DFT results

formula  symmetry  theory  computed energy gap [eV]
cubic PaTc2Sn  Fm-3m  r²SCAN  0.00